## fluorinated β-Ga2O3(010), with 11.6 F per nm², ligand transfer F* + SOCl2 → Cl* + SOFCl, which hands Cl to a top Ga atom (originally bonded to 3 F and 2 O), 1.37 nm² cell
HSE06-D3(BJ)//r2SCAN+rVV10 results
remark: not checked against measurements; the surface is metastable, as it has a lower form
pre-reaction adsorption energy, negative for a bound state: -1.09 eV
energy of reaction between the separated reactants and the separated products: -0.40 eV
reaction energy from the separated reactants to the adsorbed products, before desorption: -0.85 eV
desorption energy (E_des) of the gas-phase product: 0.44 eV
reaction energy with the surface in its lowest-energy configuration found, separated reactants to separated products: -0.55 eV

## fluorine-passivated α-Al2O3(0001) with 15.3 fluorine atoms per nm², ligand transfer F* + SiBr4 → Br* + SiFBr3, which hands Br to a top Al atom (originally bonded to 3 O and 3 F), simulation cell with a 1.37 nm² cross-section parallel to the surface
rev-vdW-DF2//r2SCAN+rVV10 results
remark: not checked against measurements
pre-reaction adsorption energy, negative for a bound state: -0.31 eV
reaction energy with the surface in its lowest-energy configuration found, separated reactants to separated products: 0.92 eV